Computed values

Crystal, Space group, System, Method, Mean-field Néel temperature by the fit to orders [K], Curie-Weiss temperature by the fit to orders [K], Magnon bandwidth by the fit to orders [meV], Magnon speed by the fit to orders [km/s]
BaCoO₂, "P3₁21, #152", transition: Néel, r2SCAN+U fit to orders, 281, -302, 48, 16.3
Fe₃Sc₂Si, "P6₃/mmc, #194", transition: Néel, r2SCAN fit to orders, 1865, 1449, 834, 47.9
L10 MnPt, -, transition: Néel, r2SCAN fit to orders, 1076, -711, 228, 30.6
F₆FeTl, "R-3, #148", transition: Néel, r2SCAN+U fit to orders, 18, -45, 3, 2.0